## monoclinic HfO2 in P21/c, Ir on Hf's site, net spin 0 μB at charge -5 and 1 μB at charge -6, in a metastable form at charge -5
HSE06 results
remark: the same atoms are lower as another defect; an unsure charge correction; from an extrapolated curve; such barriers missed their lab check, and real ones can be far lower
E_b (Marcus), electron capture, q = -5: 0.31 eV